{"compound": "antipolar orthorhombic (Pbca) ZrO2 with Sc on 6.25% of the cation sites and compensating vacancies on 1.56% of the O sites", "system": "clamped to the polar phase's (001) plane at -3% biaxial strain, in its own lowest orientation, one quasi-random Zr30Sc2O63 cell", "method": "LDA", "remark": "not checked against measurements", "shortest edge of the pseudocubic cell [Å]": 4.865, "middle edge of the pseudocubic cell [Å]": 5.045, "longest edge of the pseudocubic cell [Å]": 5.253}
{"compound": "monoclinic HfO₂, space group P21/c, doped with erbium (6.25% of cation sites) and containing 1.56% compensating oxygen vacancies", "system": "in-plane lattice fixed to the polar phase's (001) plane at -2% biaxial strain, most stable orientation of this phase, one Hf₃₀Er₂O₆₃ special quasirandom structure", "method": "r2SCAN", "remark": "not checked against measurements", "shortest edge of the pseudocubic cell [Å]": 4.943, "middle edge of the pseudocubic cell [Å]": 5.155, "longest edge of the pseudocubic cell [Å]": 5.389}
{"compound": "tetragonal ZrO₂:Sn (P42/nmc, Sn at 25% of cations)", "system": "fully relaxed Zr₂₄Sn₈O₆₄ supercell, one special quasi-random structure", "method": "PBEsol", "remark": "not checked against measurements; the tetragonal cell is distorted, and is tetragonal only on average", "shortest edge of the pseudocubic cell [Å]": 5.072, "middle edge of the pseudocubic cell [Å]": 5.091, "longest edge of the pseudocubic cell [Å]": 5.273}
{"compound": "monoclinic (P21/c) ZrO2 with Al on 3.12% of the cation sites, Gd on 3.12% of the cation sites and compensating vacancies on 1.56% of the O sites", "system": "stress-free, one quasi-random Zr30AlGdO63 cell", "method": "HSE06", "remark": "not checked against measurements", "shortest edge of the pseudocubic cell [Å]": 5.161, "middle edge of the pseudocubic cell [Å]": 5.198, "longest edge of the pseudocubic cell [Å]": 5.309}
{"compound": "HfO₂ (Pbcn, SG 60) with bismuth at 12.5% of cation sites, charge neutrality being kept by oxygen vacancies at 3.12% of oxygen sites", "system": "fully relaxed Hf₂₈Bi₄O₆₂ supercell, one special quasi-random structure", "method": "PBEsol", "remark": "not checked against measurements", "shortest edge of the pseudocubic cell [Å]": 4.966, "middle edge of the pseudocubic cell [Å]": 5.229, "longest edge of the pseudocubic cell [Å]": 5.704}
{"compound": "monoclinic (P21/c) Hf0.5Zr0.5O2 with Gd on 12.5% of the cation sites, Si on 6.25% of the cation sites and compensating vacancies on 3.12% of the O sites", "system": "stress-free, one quasi-random Hf13Zr13Gd4Si2O62 cell", "method": "r2SCAN+rVV10", "remark": "not checked against measurements", "shortest edge of the pseudocubic cell [Å]": 5.215, "middle edge of the pseudocubic cell [Å]": 5.217, "longest edge of the pseudocubic cell [Å]": 5.284}
{"compound": "Hf₀.₅Zr₀.₅O₂ in the centrosymmetric, antipolar orthorhombic Pbca structure", "system": "in-plane lattice fixed to the polar phase's (001) plane at +1% biaxial strain, most stable orientation of this phase, one Hf₁₆Zr₁₆O₆₄ special quasirandom structure", "method": "r2SCAN", "remark": "not checked against measurements", "shortest edge of the pseudocubic cell [Å]": 4.988, "middle edge of the pseudocubic cell [Å]": 5.101, "longest edge of the pseudocubic cell [Å]": 5.319}
{"compound": "P21/c monoclinic phase of ZrO₂ with Si dopants occupying 6.25% of cation sites", "system": "in-plane lattice fixed to the polar phase's (001) plane at 0% biaxial strain, most stable orientation of this phase, one Zr₃₀Si₂O₆₄ special quasirandom structure", "method": "LDA", "remark": "not checked against measurements", "shortest edge of the pseudocubic cell [Å]": 5.004, "middle edge of the pseudocubic cell [Å]": 5.237, "longest edge of the pseudocubic cell [Å]": 5.318}
{"compound": "tetragonal (P42/nmc) ZrO2 with Ta on 12.5% of the cation sites and compensating vacancies on 3.12% of the cation sites", "system": "stress-free, one quasi-random Zr27Ta4O64 cell", "method": "r2SCAN", "remark": "not checked against measurements; the tetragonal cell is distorted, and is tetragonal only on average", "shortest edge of the pseudocubic cell [Å]": 5.083, "middle edge of the pseudocubic cell [Å]": 5.091, "longest edge of the pseudocubic cell [Å]": 5.230}
{"compound": "Mg-doped antipolar orthorhombic Pbca HfO₂ with 3.12% Mg on the cation sites and 1.56% charge-compensating O vacancies on the O sites", "system": "in-plane lattice fixed to the polar phase's (111) plane at -3% biaxial strain, most stable orientation of this phase, one Hf₃₁MgO₆₃ special quasirandom structure", "method": "LDA", "remark": "not checked against measurements", "shortest edge of the pseudocubic cell [Å]": 4.904, "middle edge of the pseudocubic cell [Å]": 4.965, "longest edge of the pseudocubic cell [Å]": 5.113}
{"compound": "HfO₂ in the tetragonal P42/nmc structure with Ba replacing 3.12% of the cations, charge-balanced by vacancies on 1.56% of the O sites", "system": "in-plane lattice fixed to the polar phase's (001) plane at -2% biaxial strain, most stable orientation of this phase, one Hf₃₁BaO₆₃ special quasirandom structure", "method": "r2SCAN+rVV10", "remark": "not checked against measurements; the tetragonal cell is distorted, and is tetragonal only on average", "shortest edge of the pseudocubic cell [Å]": 4.919, "middle edge of the pseudocubic cell [Å]": 5.148, "longest edge of the pseudocubic cell [Å]": 5.169}
{"compound": "HfO₂ + 3.12 at.% Sc + 3.12 at.% Ta (cation basis), orthorhombic Pbca, antipolar", "system": "fully relaxed Hf₃₀ScTaO₆₄ supercell, one special quasi-random structure", "method": "PBEsol", "remark": "not checked against measurements", "shortest edge of the pseudocubic cell [Å]": 4.985, "middle edge of the pseudocubic cell [Å]": 5.042, "longest edge of the pseudocubic cell [Å]": 5.213}
{"compound": "O-deficient, N-doped tetragonal ZrO₂ (P42/nmc) with 3.12% N on anion sites and 1.56% compensating vacancies on O sites", "system": "Zr₃₂O₆₁N₂ supercell, zero stress", "method": "r2SCAN", "remark": "not checked against measurements", "shortest edge of the pseudocubic cell [Å]": 5.096, "middle edge of the pseudocubic cell [Å]": 5.101, "longest edge of the pseudocubic cell [Å]": 5.206}
{"compound": "monoclinic Hf₀.₅Zr₀.₅O₂, space group P21/c, doped with terbium (12.5% of cation sites) and containing 3.12% compensating oxygen vacancies", "system": "fully relaxed Hf₁₄Zr₁₄Tb₄O₆₂ supercell, one special quasi-random structure", "method": "HSE06", "remark": "not checked against measurements", "shortest edge of the pseudocubic cell [Å]": 5.187, "middle edge of the pseudocubic cell [Å]": 5.219, "longest edge of the pseudocubic cell [Å]": 5.340}
{"compound": "tetragonal (P42/nmc) ZrO2 with Bi on 18.8% of the cation sites and compensating vacancies on 4.69% of the O sites", "system": "stress-free, one quasi-random Zr26Bi6O61 cell", "method": "PBEsol", "remark": "not checked against measurements", "shortest edge of the pseudocubic cell [Å]": 5.155, "middle edge of the pseudocubic cell [Å]": 5.162, "longest edge of the pseudocubic cell [Å]": 5.214}
{"compound": "Hf₀.₅Zr₀.₅O₂ + 6.25 at.% Ce (cation basis), orthorhombic Pbca, antipolar", "system": "in-plane lattice fixed to the polar phase's (001) plane at +2% biaxial strain, most stable orientation of this phase, one Hf₁₅Zr₁₅Ce₂O₆₄ special quasirandom structure", "method": "LDA", "remark": "not checked against measurements", "shortest edge of the pseudocubic cell [Å]": 4.915, "middle edge of the pseudocubic cell [Å]": 5.125, "longest edge of the pseudocubic cell [Å]": 5.319}
{"compound": "monoclinic (P21/c) ZrO2 with Co on 3.12% of the cation sites and compensating vacancies on 1.56% of the O sites", "system": "stress-free, one quasi-random Zr31CoO63 cell", "method": "PBEsol", "remark": "not checked against measurements", "shortest edge of the pseudocubic cell [Å]": 5.132, "middle edge of the pseudocubic cell [Å]": 5.198, "longest edge of the pseudocubic cell [Å]": 5.297}
{"compound": "m-phase ZrO₂ (P21/c) containing aluminum at 6.25% and tantalum at 6.25% of all cations", "system": "fully relaxed Zr₂₈Al₂Ta₂O₆₄ supercell, one special quasi-random structure", "method": "HSE06", "remark": "not checked against measurements", "shortest edge of the pseudocubic cell [Å]": 5.116, "middle edge of the pseudocubic cell [Å]": 5.139, "longest edge of the pseudocubic cell [Å]": 5.323}
{"compound": "monoclinic Hf₀.₅Zr₀.₅O₂, space group P21/c, doped with gallium (18.8% of cation sites) and containing 4.69% compensating oxygen vacancies", "system": "fully relaxed Hf₁₃Zr₁₃Ga₆O₆₁ supercell, one special quasi-random structure", "method": "PBEsol", "remark": "not checked against measurements", "shortest edge of the pseudocubic cell [Å]": 5.102, "middle edge of the pseudocubic cell [Å]": 5.120, "longest edge of the pseudocubic cell [Å]": 5.279}
{"compound": "P21/c monoclinic phase of HfO₂ with Si dopants occupying 18.8% of cation sites", "system": "fully relaxed Hf₂₆Si₆O₆₄ supercell, one special quasi-random structure", "method": "PBEsol", "remark": "not checked against measurements; the monoclinic phase is strongly distorted", "shortest edge of the pseudocubic cell [Å]": 5.018, "middle edge of the pseudocubic cell [Å]": 5.036, "longest edge of the pseudocubic cell [Å]": 5.290}
{"compound": "ZrO₂ + 6.25 at.% Ti (cation basis), orthorhombic Pbca, antipolar", "system": "in-plane lattice fixed to the polar phase's (111) plane at +3% biaxial strain, most stable orientation of this phase, one Zr₃₀Ti₂O₆₄ special quasirandom structure", "method": "LDA", "remark": "not checked against measurements", "shortest edge of the pseudocubic cell [Å]": 5.040, "middle edge of the pseudocubic cell [Å]": 5.071, "longest edge of the pseudocubic cell [Å]": 5.259}
{"compound": "Sr-doped antipolar orthorhombic Pbca ZrO₂ with 3.12% Sr on the cation sites and 1.56% charge-compensating O vacancies on the O sites", "system": "in-plane lattice fixed to the polar phase's (001) plane at 0% biaxial strain, most stable orientation of this phase, one Zr₃₁SrO₆₃ special quasirandom structure", "method": "PBEsol", "remark": "not checked against measurements", "shortest edge of the pseudocubic cell [Å]": 5.056, "middle edge of the pseudocubic cell [Å]": 5.086, "longest edge of the pseudocubic cell [Å]": 5.267}
{"compound": "HfO₂ + 6.25 at.% Ti (cation basis), orthorhombic Pbca, antipolar", "system": "in-plane lattice fixed to the polar phase's (111) plane at +2% biaxial strain, most stable orientation of this phase, one Hf₃₀Ti₂O₆₄ special quasirandom structure", "method": "r2SCAN", "remark": "not checked against measurements", "shortest edge of the pseudocubic cell [Å]": 5.040, "middle edge of the pseudocubic cell [Å]": 5.088, "longest edge of the pseudocubic cell [Å]": 5.267}
{"compound": "monoclinic Hf₀.₅Zr₀.₅O₂, space group P21/c, doped with gadolinium (6.25% of cation sites) and containing 1.56% compensating oxygen vacancies", "system": "in-plane lattice fixed to the polar phase's (001) plane at -3% biaxial strain, most stable orientation of this phase, one Hf₁₅Zr₁₅Gd₂O₆₃ special quasirandom structure", "method": "LDA", "remark": "not checked against measurements", "shortest edge of the pseudocubic cell [Å]": 4.865, "middle edge of the pseudocubic cell [Å]": 5.056, "longest edge of the pseudocubic cell [Å]": 5.390}
{"compound": "Pb-doped antipolar orthorhombic Pbca ZrO₂ with 6.25% Pb on the cation sites and 3.12% charge-compensating O vacancies on the O sites", "system": "fully relaxed Zr₃₀Pb₂O₆₂ supercell, one special quasi-random structure", "method": "LDA", "remark": "not checked against measurements", "shortest edge of the pseudocubic cell [Å]": 4.970, "middle edge of the pseudocubic cell [Å]": 5.071, "longest edge of the pseudocubic cell [Å]": 5.235}
{"compound": "Hf₀.₅Zr₀.₅O₂ in the tetragonal P42/nmc structure with Sr replacing 6.25% of the cations, charge-balanced by vacancies on 3.12% of the O sites", "system": "fully relaxed Hf₁₅Zr₁₅Sr₂O₆₂ supercell, one special quasi-random structure", "method": "r2SCAN+rVV10", "remark": "not checked against measurements; the tetragonal cell is distorted, and is tetragonal only on average", "shortest edge of the pseudocubic cell [Å]": 5.109, "middle edge of the pseudocubic cell [Å]": 5.121, "longest edge of the pseudocubic cell [Å]": 5.168}
{"compound": "m-phase ZrO₂ (P21/c), Mo dopant at 6.25% of cation sites, compensating cation vacancies at 3.12% of cation sites", "system": "fully relaxed Zr₂₉Mo₂O₆₄ supercell, one special quasi-random structure", "method": "r2SCAN", "remark": "not checked against measurements", "shortest edge of the pseudocubic cell [Å]": 5.144, "middle edge of the pseudocubic cell [Å]": 5.219, "longest edge of the pseudocubic cell [Å]": 5.301}
{"compound": "monoclinic Hf₀.₅Zr₀.₅O₂, space group P21/c, doped with chromium (6.25% of cation sites) and containing 1.56% compensating oxygen vacancies", "system": "fully relaxed Hf₁₅Zr₁₅Cr₂O₆₃ supercell, one special quasi-random structure", "method": "r2SCAN+rVV10", "remark": "not checked against measurements", "shortest edge of the pseudocubic cell [Å]": 5.110, "middle edge of the pseudocubic cell [Å]": 5.170, "longest edge of the pseudocubic cell [Å]": 5.293}
{"compound": "antipolar orthorhombic Hf₀.₅Zr₀.₅O₂ (Pbca) with 3.12 cat.% La, 3.12 cat.% Sc and charge-compensating oxygen vacancies (1.56% of O sites)", "system": "fully relaxed Hf₁₅Zr₁₅LaScO₆₃ supercell, one special quasi-random structure", "method": "r2SCAN", "remark": "not checked against measurements", "shortest edge of the pseudocubic cell [Å]": 5.033, "middle edge of the pseudocubic cell [Å]": 5.105, "longest edge of the pseudocubic cell [Å]": 5.261}
{"compound": "monoclinic (P21/c) Hf0.5Zr0.5O2 with Ni on 6.25% of the cation sites and compensating vacancies on 3.12% of the O sites", "system": "stress-free, one quasi-random Hf15Zr15Ni2O62 cell", "method": "r2SCAN+rVV10", "remark": "not checked against measurements", "shortest edge of the pseudocubic cell [Å]": 5.117, "middle edge of the pseudocubic cell [Å]": 5.180, "longest edge of the pseudocubic cell [Å]": 5.281}
{"compound": "monoclinic HfO₂, space group P21/c, doped with calcium (3.12% of cation sites) and containing 1.56% compensating oxygen vacancies", "system": "in-plane lattice fixed to the polar phase's (111) plane at +2% biaxial strain, most stable orientation of this phase, one Hf₃₁CaO₆₃ special quasirandom structure", "method": "r2SCAN+rVV10", "remark": "not checked against measurements", "shortest edge of the pseudocubic cell [Å]": 4.943, "middle edge of the pseudocubic cell [Å]": 5.107, "longest edge of the pseudocubic cell [Å]": 5.305}
{"compound": "Hf₀.₂₅Zr₀.₇₅O₂ in the tetragonal P42/nmc structure with Y replacing 12.5% of the cations, charge-balanced by vacancies on 3.12% of the O sites", "system": "fully relaxed Zr₂₁Hf₇Y₄O₆₂ supercell, one special quasi-random structure", "method": "r2SCAN+rVV10", "remark": "not checked against measurements; the tetragonal cell is distorted, and is tetragonal only on average", "shortest edge of the pseudocubic cell [Å]": 5.122, "middle edge of the pseudocubic cell [Å]": 5.123, "longest edge of the pseudocubic cell [Å]": 5.148}